First-principles data

| compound | space group | functional | remark | result | lab value |
|---|---|---|---|---|---|
| Tl3Th2PuTe6 | C2/m | r2SCAN+rVV10 | - | Js 0.19 T; Fermi-level spin polarization 77 % | - |
| NiZr2Se4 | C2/m, #12 | r2SCAN meta-GGA | - | Ni 3d partial density of states at the Fermi level per eV per Ni atom 0.73; Zr 4d partial density of states at the Fermi level per eV per Zr atom 0.38; Se 4p partial density of states at the Fermi level per eV per Se atom 0.081 | - |
| ordered Ba0.5Ca0.5Te | P63/mmc, #194 | r2SCAN+rVV10 | - | computed spin-orbit-corrected direct band-gap energy 2.25 eV | - |
| FeAu2 | C2/m, #12 | HSE06 hybrid DFT | - | computed E_gap 0.00 eV | - |
| Ba2Mg6Zn3 | P-62m | r2SCAN meta-GGA | - | mean Bader atomic volume of barium 30.9 Å^3; mean Bader atomic volume of magnesium 17.8 Å^3; mean Bader atomic volume of zinc 45.2 Å^3 | - |
| Pt8In2As | P4/mmm, #123 | r2SCAN meta-GGA | - | optical dielectric constant (real part, 633 nm) -7.7; ε2 at 633 nm 36 | - |
| SrRh(BO3)2 | R-3, #148 | r2SCAN meta-GGA | - | mean local plus induced spin moment per Rh atom 1 μB | - |
| AcAlMoO6 | P312 | r2SCAN meta-GGA | - | Mo 4d electron count per atom (filled states) 3.3; DOS-weighted average of E − E_VBM over occupied Mo 4d states -4.20 eV; O 2p electron count per atom (filled states) 4.9; DOS-weighted average of E − E_VBM over occupied O 2p states -2.12 eV | - |
| Ca2Sn3 | P4/mbm | r2SCAN meta-GGA | - | mean Bader atomic volume of calcium 15.8 Å^3; mean Bader atomic volume of tin 38.2 Å^3 | - |
| Sr2Pd4Bi3Sb | P-4m2, #115 | r2SCAN+rVV10 | - | closest Pd–Bi contact distance 2.70 Å; closest Pd–Sb contact distance 2.73 Å; closest Sr–Pd contact distance 3.53 Å | - |
| ordered Au3Ga0.5Al0.5 | I4/mmm, #139 | r2SCAN meta-GGA | - | Al 3p electron count per atom (filled states) 2.3; mean energy of the filled aluminum 3p states measured from the Fermi level -4.58 eV | - |
| AgAl5Te8 | P-42m, #111 | r2SCAN+rVV10 | - | distance to the convex hull 8 meV atom⁻¹; cohesion energy 3.48 eV atom⁻¹; mass density 4.82 g/cm3; formation energy E_f calculated with spin–orbit coupling (SOC) -0.472 eV atom⁻¹ | - |
| Ca2CuO2Br | R-3m, #166 | r2SCAN meta-GGA | - | me* (∥ ab) 0.93 mₑ; me*[001] 4.4 mₑ | - |
| Ti3Ta3Si4 | Amm2, #38 | r2SCAN meta-GGA | - | bulk modulus B 189 GPa | - |
| K2AuAsS4 | P21/m, #11 | r2SCAN+rVV10 shifted to the HSE06 gap | - | computed offset of the absorption onset above the band gap 0.33 eV; direct absorption edge (α = 10 μm⁻¹) 3.58 eV; 589 nm absorption coefficient due to k-conserving transitions 0.95 per μm; maximum theoretical PV efficiency for a 0.5-micrometer-thick absorber (direct absorption only) 19.0 % | - |
| Sm2Si2O7 | P-1 | r2SCAN meta-GGA | 4f levels left out | distance to the convex hull 0.0 meV atom⁻¹; mass density 5.24 g/cm3 | density 5.1 g/cm³ (type F (triclinic), powder, 293 K, pycnometer) |